Simulation summary

## HfO2/SiO2 on Si0.75Ge0.25(001) strained to Si, Si atom (bonded to 1 H at 1.48 Å, 2 Si at 2.35 Å and 1 Ge at 2.39 Å; bonded to the added H; 1.6 Å into the Si0.75Ge0.25 from the Si0.75Ge0.25/SiO2 interface at the channel's upper face) at a Si vacancy with added 2 H (charge -1; spin moment 1 μB; 2.5 Å into the Si0.75Ge0.25 from the Si0.75Ge0.25/SiO2 interface at the channel's upper face) in a stack
PBEsol ΔSCF on HSE06 geometries results
remark: atoms' shifts narrowly missed their lab check; one small model of the interface; the alloy is an ordered stand-in; the frozen core made Si's shifts 12% too large in test molecules
initial-state Si 2p CLS vs. the mean line of the defect-free Si0.75Ge0.25 interior: -0.70 eV
Si 2p core-level shift due to final-state screening, measured from the interior average of the Si0.75Ge0.25 with the defect absent: 0.29 eV

## SiO2 on Si(001) (model 3), Si atom (bonded to 3 Si at 2.30 to 2.42 Å; 2.5 Å from the defect's centre; 2.3 Å into the Si from the interface) at a Si vacancy with added 2 H (charge -1; spin moment 1 μB; 3.4 Å into the Si from the interface) in a stack
PBEsol ΔSCF on HSE06 geometries results
remark: atoms' shifts narrowly missed their lab check; one small model of the interface; the frozen core made Si's shifts 12% too large in test molecules
Si 2p initial-state shift referenced to the same atom without the defect: -0.53 eV
contribution of final-state screening to the silicon 2p XPS shift compared with the same atom without the defect: -0.30 eV